Calculated properties

| crystal | space group | system | theory | remark | result |
|---|---|---|---|---|---|
| bond-breaking step HCOOH* → CHOH* + oxygen adatom on rhodium (111) with a preadsorbed PF3 density of 3.0 nm⁻² | - | A = 1.01 nm² | harmonic transition-state theory on r²SCAN+rVV10//rev-vdW-DF2 | the same calculation in rev-vdW-DF2 missed its lab check on clean surfaces' barriers; the barrier may be too high, as the path starts above the reactants' lowest state; the slab's lower magnetic state isn't used | log10 of the forward rate constant in s⁻¹ (200 °C) 1.3; log10 of the forward rate constant in s⁻¹ (300 °C) 3.2; log10 of the forward rate constant in s⁻¹ (400 °C) 4.5 |
| Mo(110) with no preadsorbed species | - | band of the rock of NH2 bonded to two Mo (mixed with the twist of NH2 bonded to two Mo; 2 modes per cell) at the reacting site after the step N2H4 → NH2* + NH2* (N2H4 dissociates at its N-N bond), simulation cell of 1.1 nm² | PBEsol | not checked against measurements; the product may have lower forms | infrared intensity (per cell, field normal to the surface) 0.1 km/mol |
| gaseous CoF(CO) | - | name: carbonylfluorocobalt | binary-encounter-Bethe (BEB) theory on G0W0 levels//ωB97X-D3(BJ) | not checked against measurements | total electron-impact ionization cross section at 70 eV 7.74 Å²; total electron-impact ionization cross section at 100 eV 8.18 Å²; total electron-impact ionization cross section at 200 eV 7.54 Å²; total electron-impact ionization cross section at 500 eV 5.11 Å²; total electron-impact ionization cross section at 1000 eV 3.31 Å² |
| near-interfacial V_Ge center in an Al2O3-on-Ge(001) stack | - | on the Ge side, 4.7 Å from interface 1 (Al2O3 on the top (001) face of Ge), site with 4 Ge nearest neighbors | HSE06 | one site in one model | net spin moment (charge state -2) 0.00 μB; shortest distance across the vacancy, Ge-Ge (charge state -2) 3.08 Å |
| AlN(0001) with a 3:4 ratio of adsorbed F to top-layer Al | - | surface F atom (bonded to Al; level with the adsorbate-free surface's top heavy atom; one of 3 alike) beside intact adsorbed EtOH, surface coverage 1.00 nm⁻² | r²SCAN ΔSCF on r²SCAN+rVV10 geometries | its lab check passed, but had no case like this; the slab has an unscreened polarization field; the slab's own field lowers the top's lines by roughly 0.55 eV against the substrate's; a bond of the surface opens | core-level F 1s binding energy (from the vacuum level of the adsorbate-free surface, calibrated to one measured line) 690.59 eV |
| gaseous SiH(SH) | - | name: hydrido(sulfanyl)silicon | G0W0@ωB97X-D3(BJ)//ωB97X-D3(BJ) | - | binding energy of occupied level 1 (counted from the highest, with levels of like energy grouped) 9.3 eV; binding energy of occupied level 2 (counted from the highest, with levels of like energy grouped) 10.7 eV; binding energy of occupied level 3 (counted from the highest, with levels of like energy grouped) 12.1 eV; binding energy of occupied level 4 (counted from the highest, with levels of like energy grouped) 13.8 eV; binding energy of occupied level 5 (counted from the highest, with levels of like energy grouped) 16.8 eV |
| Al(C2H5)3 on Al3Ti(110) with Al termination and an Ti precoverage of 17.9 per nm² | - | A = 1.4 nm² | rev-vdW-DF2 | the program warned about an electronic state; an adsorbed state may be short-lived; it may split as it lands | shortest bond from adsorbate Al to surface Ti 2.71 Å; shortest bond from adsorbate C to surface Ti 2.24 Å; shortest bond from adsorbate H to surface Ti 2.03 Å; longest Al-C bond length within the adsorbate 2.30 Å; longest C-C bond length within the adsorbate 1.54 Å; C-H bond length within the adsorbate 1.15 Å |
| α-cristobalite SiO2(101) with 4.9 NH2 per nm² | - | reaction N-H* + ZrCp(NMe2)3 → N-Zr(C5H5)(NMe2)2* + HNMe2 (first ligand exchange), 1.63 nm² cell | transition-state theory on rev-vdW-DF2//r²SCAN+rVV10 | r2SCAN+rVV10 missed its lab check on barriers; the surface is metastable, as it has a lower form | log10 of the rate constant of crossing the barrier in s⁻¹ (from the adsorbed state, 100 °C) 7.3; log10 of the rate constant of crossing the barrier in s⁻¹ (from the adsorbed state, 200 °C) 8.3; log10 of the rate constant of crossing the barrier in s⁻¹ (from the adsorbed state, 300 °C) 9.0; log10 of the rate constant of crossing the barrier in s⁻¹ (from the adsorbed state, 400 °C) 9.5 |
| (2×1)-reconstructed Si(100) with one Br on every dimer atom after Br→F exchange of 5.1 per nm² | - | removal of one surface atom as SiF(g), cell area 1.18 nm² | RPBE//r²SCAN+rVV10 | not checked against measurements; an upper bound | removal energy (at the easiest site found, with any ligands taken from the surface) 5.11 eV |
| rock salt PbSe | Fm-3m | substitutional yttrium on the lead site | HSE06 + a hydrogenic model with r²SCAN's band mass | spin-orbit coupling matters here, and is left out; this method missed its lab check | transition level above valence band (+1/0) 0.72 eV; transition level below conduction band (+1/0) 0.00 eV |
| AlNi | Pm-3m | random distribution of S on the Al sublattice, defect-to-lattice-site ratio 11.8:100, corresponding to 24% of the aluminum positions | r²SCAN on PBEsol geometries | the lattice partly rebuilt itself on relaxing; not fully relaxed | rough share of the projected density of states at the Fermi level (on Ni) 87 %; rough share of the projected density of states at the Fermi level (on Al) 7 %; rough share of the projected density of states at the Fermi level (on S) 7 % |
| hydroxylated monoclinic HfO2(-111), with 2.3 terminal OH and 2.3 bridging OH per nm² | - | band of the O-H stretch of OH bonded to Hf (one mode per cell) at the reacting site before the step O-H* + GaEt3 → O-GaEt2* + C2H6, 1.3 nm² cell | rev-vdW-DF2 | not checked against measurements | infrared intensity (per cell, field normal to the surface) 12 km/mol |
| 3C-SiC | F-43m | oxygen–carbon complex (O_C–C_Si), 3C polytype, charge +1, spin 1/2, about C3v symmetry, nucleus: Si with 4 C at 1.87 to 1.94 Å, 3.05 Å from the atom with the most spin, mean of 6 alike | HSE06 | - | net spin on the atom (in its Voronoi cell) 0.019 electrons; net s spin on the atom (in its PAW sphere) 0.002 electrons; net p spin on the atom (in its PAW sphere) 0.006 electrons; net d spin on the atom (in its PAW sphere) 0.002 electrons |
| baddeleyite (ZrO2) | - | scandium–fluorine complex (Sc_Zr–F_O), charge +1, spin 1/2, on the O site with 3 Zr at a mean 2.09 Å, about C1 symmetry, nucleus: O with 3 Zr at 2.05 to 2.17 Å, 2.74 Å from the atom with the most spin | PBEsol on HSE06 geometries | - | isotropic ¹⁷O hyperfine coupling a -4.67 MHz; axial ¹⁷O hyperfine coupling b (A∥ = a + 2b) -11.3 MHz; quadrupole coupling eQVzz/h of ¹⁷O 0.98 MHz; net spin on the atom (in its Voronoi cell) 0.072 electrons |
| a-In–Ga–Zn–O with cation ratio In:Ga:Zn = 3:2:1 | - | O atom (bonded to 3 In; 3.66 Å from the defect) at an O vacancy (charge +2; the missing O was bonded to 4 In; nearest metals In at 2.3 Å, In at 2.5 Å, In at 2.6 Å, In at 2.9 Å and In at 3.2 Å) | LAK on r²SCAN geometries | such values missed their lab check; a learned potential made the glass | quadrupole coupling C_Q of ¹⁷O 4.74 MHz |
| free-standing (10-10)-cut membrane of corundum-structured Ga2O3 (R-3c) comprising 6 cationic layers | - | orientation given in the axes of a 5.0 × 5.0 × 13.4 Å cell, both faces clean | one-shot HSE06 on r²SCAN+rVV10 orbitals and geometries | not checked against measurements; it may have no barrier to the lower form; only metastable | surface energy (mean of both faces) 1.54 J/m²; energy relative to the bulk β (C2/m) phase 610.4 meV per cation |
| gas-phase dipolar dissociation e⁻ + Sc(iPr)Cl2 → ScCl2⁻ + iPr⁺ + e⁻ | - | - | CCSD(T)//ωB97X-D3(BJ) | not checked against measurements; spin-contaminated | thermochemical threshold energy at 0 K 8.74 eV |
| a-In–Ga–Zn–O with cation ratio In:Ga:Zn = 1:3:2 | - | O atom (bonded to 2 In and 2 Zn; 2.96 Å from the defect) at an O vacancy (charge 0; the missing O was bonded to 1 In and 2 Ga; nearest metals Ga at 1.6 Å, Ga at 1.8 Å, In at 2.5 Å, Ga at 3.0 Å and Zn at 3.2 Å) | r2SCAN | such values missed their lab check; a learned potential made the glass | quadrupole coupling C_Q of ¹⁷O -2.40 MHz; field-gradient asymmetry η 0.66 |
| A-La2O3 | - | oxygen–hafnium complex (O_i–Hf_La), charge 0, spin 1/2, about Cs symmetry, nucleus: La with 7 O at 2.28 to 2.78 Å, 5.49 Å from the atom with the most spin | r²SCAN on HSE06 geometries | this charge is never the stable one; the isotropic part lacks core polarization | isotropic ¹³⁹La hyperfine coupling a 6.39 MHz; axial ¹³⁹La hyperfine coupling b (A∥ = a + 2b) 0.83 MHz |
| TiB2 | P6/mmm | cleavage on the (10-10) plane, AlB2-type structure, cut between atomic planes 0.87 Å apart, with B outermost on one side and Ti on the other | r²SCAN+rVV10 on r²SCAN geometries | not checked against measurements; r2SCAN probably overstates the clean faces' magnetism | relaxed work of separation (both faces together, in the 1×1 cell) 9.87 J/m²; rigid work of separation (both faces together, unrelaxed) 10.93 J/m²; peak traction (in rigid separation, estimated at r2SCAN's peak opening) 68.5 GPa |
| AlAs | F-43m | in uniaxial strain normal to (111), lateral lattice held | r2SCAN | - | volume change (at 16.5% tensile strain) 16.5 %; volume change (at 18% tensile strain) 18.0 %; volume change (at 21% tensile strain) 21.0 % |
| amorphous In-Ga oxide (In:Ga = 1:5) | - | Ga atom (bonded to 5 O at 1.85 to 2.04 Å), defect-free, quenched sample 3 | HSE06 on r²SCAN geometries | such values missed their lab check; a learned potential made the glass | quadrupole coupling C_Q of ⁷¹Ga 12.5 MHz |
| elementary step OCHC(C)CHO* + * → CHC(C)CHO* + O* on Ir(100) | - | - | r²SCAN+rVV10//rev-vdW-DF2 | the same calculation in rev-vdW-DF2 missed its lab check | activation barrier from the adsorbed reactant 1.56 eV |
| clean a-Al2O3 slab | - | O atom (bonded to H and C, and to Al of the surface) of intact adsorbed MeOH, surface coverage 0.90 nm⁻² | r²SCAN on r²SCAN+rVV10 geometries | one small patch, and a learned potential made the glass; at best metastable, as a reacted form is lower | Bader charge of O (ground state) -1.31 e; Bader charge of O (with the core hole, counting its charge) -0.80 e; adsorbate's gain of Bader electrons with the core hole (which overstates the charge transfer) 0.14 |
| (110) surface of tungsten carrying 0.9 F per nm² on the terrace | - | etch step *WO2F + *F → WO2F2(g) (the W is an adatom, and takes F from the terrace), cell area 1.13 nm² | r²SCAN+rVV10 | the saddle may be that of another motion | W-F distance at the transition state (a bond that the reaction forms) 3.34 Å; lower bound on the transition state's imaginary frequency 119 cm-1 |
| fluorite CaF2 | - | silver interstitial, most stable configuration on the diffusion path | HSE06 | the supercell may bias an open shell's anisotropy; not checked against measurements | isotropic principal value of the elastic dipole (positive if it expands the crystal) (charge 0) 13.8 eV |
| amorphous In-Ga-Zn oxide (In:Ga:Zn = 2:1:3) | - | O atom (neighbours Zn at 1.90 Å (which has 4 O), Zn at 1.98 Å (4 O), Zn at 2.00 Å (4 O), Ga at 2.11 Å (5 O)), defect-free, quenched sample 3, 1 eV broadening, energy scale calibrated to ZnO's measured peak | LAK with a full core hole on r²SCAN geometries | not checked against measurements; a learned potential made the glass | peak cross-section of the O K-edge absorption (1st of 3 peaks) 0.88 Mb; peak cross-section of the O K-edge absorption (2nd of 3 peaks) 0.85 Mb; peak cross-section of the O K-edge absorption (3rd of 3 peaks) 0.45 Mb |
| the gas-phase dissociative ionization e⁻ + V(tBu)Cl3 → VCl3 + tBu⁺ + 2 e⁻ | - | - | ωB97M-V//ωB97X-D3(BJ) | not checked against measurements | thermochemical threshold energy at 0 K 8.18 eV |
| Ru | P6_3/mmc | diffusion of interstitial argon, along [001], the slowest diffusion direction | RPBE + harmonic transition-state theory on rescaled r²SCAN geometries and vibrations | not checked against measurements; the small cell strains the interstitial, raising its energy; the small cell strains the saddle, raising its energy; most of the impurity would be trapped at vacancies, so a measured diffusivity would be lower | log10 of the diffusivity in m²/s (100 °C) -18.8; log10 of the diffusivity in m²/s (400 °C) -13.2; log10 of the diffusivity in m²/s (800 °C) -10.7; activation energy of diffusion (Arrhenius slope at 400 °C) 0.92 eV; log10 of the diffusion prefactor D0 in m²/s (400 °C) -6.3 |
| the fifth transition state in the aqueous cleavage of the Si-N bond of Si(OSiH3)(NH2)2-NHSiH3 (a cluster model of silicon oxynitride) by H2F3⁻ | - | 3 further explicit waters, etchant at 1 mol/L, associative path; at this point: H transfer | B3LYP-D4/C-PCM | - | Si-N distance (bond to the leaving group) 1.963 Å; magnitude of the imaginary frequency 1001 cm-1 |
| alpha-TeO2 | P4_12_12 | substitutional platinum on the tellurium site | HSE06 | - | zero phonon line (electron capture at charge -1) 2.58 eV; relaxation energy (electron capture at charge -1) 1.24 eV; mean phonon energy (electron capture at charge -1) 55 meV; lower bound on the Huang Rhys factor (electron capture at charge -1) 22.6; classical barrier to nonradiative capture (electron capture at charge -1) 0.36 eV; emission peak if radiative (electron capture at charge -1) 1.34 eV |
| acid hydrolysis of the Si–Si bond in the silicon cluster model SiH2F-SiH3 by H3O⁺ in aqueous solution | - | explicit solvation by 3 further H2O, 1 mol dm⁻³ etchant, by an associative mechanism | PBE0-D3(BJ)/SMD//B3LYP-D4 | this method missed its lab check; probably too high, as the hydronium must stay beside the bond | Gibbs energy of the reactant complex relative to the separated reactants (25 °C) 33.8 kJ/mol; Gibbs energy of the intermediate relative to the separated reactants (adduct, 25 °C) 50.9 kJ/mol; Gibbs energy of the second transition state relative to the separated reactants (Si-Si breaks and 2 H transfers, 25 °C) 149.4 kJ/mol; Gibbs energy of the product complex relative to the separated reactants (25 °C) -47.5 kJ/mol |